Simulation summary

Crystal; Method; Remark; Niobium interstitial or interstitialcy migration barrier in the [0001] direction [eV]; Niobium interstitial or interstitialcy migration barrier in the [45̄10] direction [eV]
Nb diffusion along the Σ7 (21-30)[0001] symmetric tilt grain boundary in hcp Ru; r²SCAN; "this method missed its lab check; may depend on the cell's width"; 2.24; 3.80